Calculated properties

We ran revPBE on PdNiGeSi (Pmn21) (-1% biaxial strain in the (100) plane) and found that its density of states within about 0.2 eV of the Fermi level is 0.333 states/eV per atom, its energy relative to the unstrained cell is 0.956 meV/atom and its mean in-plane stress, positive in tension is -0.838 GPa.
When AuNi3 (No. 166) (on the lattice of AuCu3) is calculated with WC, the density of states within about 0.2 eV of the Fermi level is 1.530 states/eV per atom, the mean Fermi velocity is 2.272 10⁵ m/s, the spin polarisation near the Fermi level is -75.18 % and the largest spin moment on one atom is 0.714 μB.
When NaAgSc2Te2Se2 (No. 123) (+1.8% shear strain between [110] and [001]) is calculated with LAK, the density of states within about 0.2 eV of the Fermi level is 0.221 states/eV per atom, the energy relative to the unstrained cell is 0.686 meV/atom and the shear stress is 0.484 GPa.
We ran DFT (r2SCAN) on an isolated sheet of ordered ReS0.5Se1.5 and found that its density of states within about 0.2 eV of the Fermi level is 0.265 states/eV per atom.